Calculated properties

rev-vdW-DF2 run on MoZrSe4 (P-6m2) finished: theoretical density = 6.138 g/cm^3, average nearest-neighbor distance = 2.625 angstrom, a-axis length = 3.489 angstrom, cell length c = 12.91 angstrom, mean distance between the zirconium site and the 6 closest atoms = 2.668 angstrom
BLYP run on MnFePtCo₅ (Pmmm, #47), ε_[001] = -2.4%, uniaxial finished: calculated bandgap energy = 0.0 eV